Compound	Space group	Method	Mass that the first step takes up as Ni [%]
Sc5O2	C2/c, monoclinic	r²SCAN	27.9